| compound | symmetry | system | method | remark | result |
|---|---|---|---|---|---|
| tetragonal FePt2Zn(110) slab | No. 123 | 3.9 Å film | PBEsol | - | density of states within about 0.2 eV of the Fermi level 0.798 states/eV per atom; largest spin moment on one atom 3.092 μB |
| rhombohedral TiMoC2(10-10) slab | No. 166 | 3.5 Å film | r2SCAN | - | density of states within about 0.2 eV of the Fermi level 0.552 states/eV per atom |
| monoclinic BaPt2Sb2(110) slab | No. 12 | 4.8 Å film | HSE03 | - | density of states within about 0.2 eV of the Fermi level 0.429 states/eV per atom |
| trigonal HfZr2C3(10-10) slab | No. 164 | 8.5 Å film | PBEsol | - | density of states within about 0.2 eV of the Fermi level 0.587 states/eV per atom |
| cubic Rh6Al2B(111) slab | No. 225 | 18.0 Å film | SCAN+rVV10 | - | density of states within about 0.2 eV of the Fermi level 0.651 states/eV per atom |
| Mg2GaAl2 | P2/m | (001) surface, 6.9 Å film | MS-B86bl | - | density of states within about 0.2 eV of the Fermi level 0.383 states/eV per atom |
| Mg5ZnGa4 | P4/mmm | (110) surface, 7.0 Å film | PBEsol | doubtful | density of states within about 0.2 eV of the Fermi level 0.402 states/eV per atom |
| Li2ZnSi | P63/mmc | (0001) surface, 16.3 Å film | LDA | - | density of states within about 0.2 eV of the Fermi level 0.095 states/eV per atom |
| PdTe | R3m | - | r2SCAN+rVV10 | - | density of states within about 0.2 eV of the Fermi level 0.427 states/eV per atom |
| tetragonal CaAu2In2 | No. 139 | - | HISS | - | density of states within about 0.2 eV of the Fermi level 0.402 states/eV per atom |
| orthorhombic UPt(001) slab | No. 63 | 6.0 Å film | HSE06 | - | density of states within about 0.2 eV of the Fermi level 0.630 states/eV per atom; spin polarisation near the Fermi level 19.04 %; largest spin moment on one atom 1.945 μB |
| Ba2CuZn | P63/mmc | (10-10) surface, 7.7 Å film | PBEsol | doubtful: the k-mesh, or the interpolation on it, may be too coarse | density of states within about 0.2 eV of the Fermi level 0.956 states/eV per atom |
| TaW3 | - | thin film exposing the (010) face, about 9 Å thick ({110} on the underlying cubic axes), with Ti for the outermost Ta | r2SCAN | - | density of states within about 0.2 eV of the Fermi level 0.752 states/eV per atom |
| tetragonal Pd3Se(110) slab | No. 82 | 14.3 Å film | TM | - | density of states within about 0.2 eV of the Fermi level 0.504 states/eV per atom |
| monoclinic Y2Cu2O5(100) slab | No. 12 | 17.2 Å film | r2SCAN+D3(BJ) | - | density of states within about 0.2 eV of the Fermi level 0.289 states/eV per atom |
| hexagonal Ti3Sn(0001) slab | - | 7.0 Å film | r2SCAN | - | density of states within about 0.2 eV of the Fermi level 1.666 states/eV per atom |
| UIrSi3 | I4mm | (100) surface, 8.2 Å film | LDA | - | density of states within about 0.2 eV of the Fermi level 1.716 states/eV per atom; spin polarisation near the Fermi level 75.74 %; largest spin moment on one atom 1.924 μB |
| orthorhombic CoPt6Ni5(010) slab | No. 65 | 5.7 Å film | PBEsol | - | density of states within about 0.2 eV of the Fermi level 1.608 states/eV per atom; spin polarisation near the Fermi level -38.57 %; largest spin moment on one atom 2.041 μB |
| Mg2YAu | Cmcm | - | PBEsol | - | density of states within about 0.2 eV of the Fermi level 0.615 states/eV per atom; shear modulus (Hill average) 23.66 GPa; Young's modulus (Hill average) 63.30 GPa; Poisson's ratio (Hill average) 0.337; longitudinal speed of sound in a polycrystal 3.933 km/s; transverse speed of sound in a polycrystal 1.948 km/s |
| tetragonal Zr2NbAu(110) slab | No. 123 | 4.8 Å film | r2SCAN | doubtful | density of states within about 0.2 eV of the Fermi level 1.160 states/eV per atom |
| hexagonal Mg2InN(11-20) slab | No. 194 | 8.0 Å film | PBEsol | doubtful | density of states within about 0.2 eV of the Fermi level 0.285 states/eV per atom |
| monoclinic PdAg4Sn | No. 12 | - | optB88-vdW | - | density of states within about 0.2 eV of the Fermi level 0.309 states/eV per atom |
| hexagonal Ir3Rh(0001) slab | No. 194 | 4.4 Å film | r2SCAN | - | density of states within about 0.2 eV of the Fermi level 1.411 states/eV per atom |
| 1T-TaTe2 | P-3m1 | sheet, 2 layers | LDA (VWN) | - | density of states within about 0.2 eV of the Fermi level 0.619 states/eV per atom |
| Pd2Ge | I4/mmm | - | r2SCAN+rVV10 | - | density of states within about 0.2 eV of the Fermi level 0.311 states/eV per atom; mean Fermi velocity 8.954 10⁵ m/s |
| orthorhombic VHf3NbC5(010) slab | No. 44 | 9.0 Å film | r2SCAN | - | density of states within about 0.2 eV of the Fermi level 0.204 states/eV per atom |
| Ti3MoCo2Si3 | Amm2 | - | optPBE-vdW | - | density of states within about 0.2 eV of the Fermi level 0.587 states/eV per atom |
| tetragonal Ti2CoGa(110) slab | No. 123 | 7.8 Å film | AM05 | - | density of states within about 0.2 eV of the Fermi level 1.044 states/eV per atom |
| BaAsF | C2/m | - | r2SCAN | - | density of states within about 0.2 eV of the Fermi level 0.101 states/eV per atom |
| tetragonal PtAg3 | No. 139 | - | WC | - | density of states within about 0.2 eV of the Fermi level 0.296 states/eV per atom; mean Fermi velocity 9.138 10⁵ m/s |
| MoRh3Al2 | P4/mmm | - | vdW-DF-cx | - | density of states within about 0.2 eV of the Fermi level 0.401 states/eV per atom |
| tetragonal PtSi(110) slab | No. 140 | 11.6 Å film | MS-PBEl | - | density of states within about 0.2 eV of the Fermi level 0.249 states/eV per atom |